Mo(cyclo[C(CHCH3)CHCHCHCHCH])(PhEt) adsorbed on Mo(321), PhEt: ethylbenzene / rev-vdW-DF2 (remark: close to its periodic image, so may depend on the cell's size) / d_min(Mo_ads-Mo_surf): 2.52 Å / minimum adsorbate–surface C–Mo distance: 2.21 Å / max. C-C bond length (adsorbate): 1.52 Å / carbon–hydrogen bond length in the adsorbate: 1.14 Å / longest molybdenum-carbon bond length in the adsorbate: 2.65 Å / molybdenum–hydrogen bond length in the adsorbate: 2.09 Å